tetragonal ZnY2H2 in I4/mmm was studied in DFT (PBEsol), where its electrical resistivity of a square nanowire 8 nm wide at room temperature equals 28.7 micro-ohm cm.
Within DFT (PBEsol), cubic TcGe in P213 is found to have an electrical resistivity of a square nanowire 8 nm wide at room temperature of 89.6 micro-ohm cm.
Within DFT (PBEsol), rhombohedral PdTe in R-3m is found to have an electrical resistivity of a square nanowire 8 nm wide at room temperature of 26.9 micro-ohm cm.
Within DFT (PBEsol), tetragonal Au4CaLi2 in I4/mmm is found to have an electrical resistivity of a square nanowire 8 nm wide at room temperature of 25.9 micro-ohm cm.
Within DFT (PBEsol), ZrNbAlC in P-6m2 is found to have an electrical resistivity of a square nanowire 8 nm wide at room temperature of 49.7 micro-ohm cm.
trigonal Sr2N in P-3m1 was studied in DFT (PBEsol), where its electrical resistivity of a square nanowire 8 nm wide at room temperature equals 30.2 micro-ohm cm.
Within DFT (PBEsol), hexagonal Cu4KRbSi2 in P-6m2 is found to have an electrical resistivity of a square nanowire 8 nm wide at room temperature of 19.8 micro-ohm cm.
hexagonal AuTi2N in P63/mmc was studied in DFT (PBEsol), where its electrical resistivity of a square nanowire 8 nm wide at room temperature equals 46.7 micro-ohm cm.
Within DFT (PBEsol), Ti2AlC MAX phase in P63/mmc is found to have an electrical resistivity of a square nanowire 8 nm wide at room temperature of 17.0 micro-ohm cm.
orthorhombic Ga2Ca in Imma was studied in DFT (PBEsol), where its electrical resistivity of a square nanowire 8 nm wide at room temperature equals 42.3 micro-ohm cm.
Within DFT (PBEsol), cubic Nb3Sb in Pm-3n is found to have an electrical resistivity of a square nanowire 8 nm wide at room temperature of 95.1 micro-ohm cm.
Within DFT (PBEsol), Pd2Hg in Immm is found to have an electrical resistivity of a square nanowire 8 nm wide at room temperature of 10.1 micro-ohm cm.